DFT results

Formula & Space group & Case & Theory & Remark & Result \\
\hline
tetragonal tungsten silicide & I4/mmm, No. 139 & Si-site Al, site fraction 1/18 & DFT-PBE & doubtful & density of states N(E) averaged over approximately E$_F$ ± 0.4 eV 0.172 states/eV per atom \\
trigonal HfSnS$_3$Se & P3m1, No. 156 & neutral Se-on-Sn antisite, relative to the pure elements, supercell of 24 atoms & optB86b-vdW & doubtful: it includes the strain energy of another functional's geometry & defect formation energy 2.21 eV \\